- BiSb3Se3Te3 (R3m): r2SCAN+D3(BJ) ΔEf -0.25 eV/atom